When a Mn dopant on a Nb site (Mn_Nb) in Ge2 Nb1 (P3212) (1 in 9) is calculated with r²SCAN (remark: doubtful), the total spin magnetic moment of the cell is 3.414 μB. When a Mg dopant on an Al site (Mg_Al) in Al1 Ge1 O5 Y1 (Pbam) (1 in 4) is calculated with AM05, the total spin magnetic moment of the cell is 1 μB and the highest spin magnetic moment among all atomic sites is 0.364 μB. When a N dopant on a S site (N_S) (next to 3 Mo) in Mo1 S2 Te2 W1 (R3m) (1 in 8) is calculated with HSE (remark: doubtful), the total spin magnetic moment of the cell is 0.500 μB and the highest spin magnetic moment among all atomic sites is 0.141 μB. We ran rVV10 on a Se dopant on a Br site (Se_Br) in Br1 Cl2 Nb1 O1 (C2) (1 in 6) and found that its total spin magnetic moment of the cell is 1 μB and its highest spin magnetic moment among all atomic sites is 0.550 μB. When a La dopant on a Mo site (La_Mo) in Mg1 Mo1 N2 (P63/mmc) (1 in 8) is calculated with r²SCAN (remark: doubtful), the total spin magnetic moment of the cell is 0.923 μB. We ran GGA-PBEsol on Ag substituting for Zn in Mg2ZnO3 (P-3m1) (1 in 4) and found that its total spin magnetic moment of the cell is 0.999 μB and its highest spin magnetic moment among all atomic sites is 0.428 μB. We ran r²SCAN on a neutral Cu antisite on the S site (Cu_S) (next to 3 Cu and 1 Zr) in a sheet of Cu2 S3 Zr1 (36-atom cell) and found that its total spin magnetic moment of the cell is 1 μB and its highest spin magnetic moment among all atomic sites is 0.200 μB. When a Re dopant on a Ta site (Re_Ta) in Ba2 La1 O6 Ta1 (R-3) (1 in 4) is calculated with GGA-PBEsol, the total spin magnetic moment of the cell is 2 μB and the highest spin magnetic moment among all atomic sites is 0.958 μB.